Computed values

α-PbO in P4/nmm by AFQMC on cohesion (against r²SCAN+rVV10) -> correction by AFQMC to the cohesive energy 0.05 eV per atom
BeSnAsP in Cc, No. 9 by AFQMC on cohesion (against r²SCAN) -> correction by AFQMC to the cohesive energy 0.04 eV per atom
CsAlTe2 in C2/c, No. 15 by AFQMC on cohesion (against r²SCAN+rVV10) -> correction by AFQMC to the cohesive energy -0.10 eV per atom
B1 sodium chloride by AFQMC on cohesion (against r²SCAN+rVV10) -> correction by AFQMC to the cohesive energy 0.01 eV per atom